DFT results

SrPuCl$_{4}$ in C2/c; r2SCAN+U; Pu 6d orbital occupancy per atom 1.4; Pu 5f orbital occupancy per atom 5.7; Pu 5f-band center vs. VBM (occupied states) -0.60 eV; Cl 3p orbital occupancy per atom 5.5; Cl 3p-band center vs. VBM (occupied states) -5.03 eV
YbNiIn$_{4}$ in Cmcm; r²SCAN; worst-axis resistivity scaling figure of merit ρ$_{0}$ × λ 24.6 ×10⁻¹⁶ Ω m²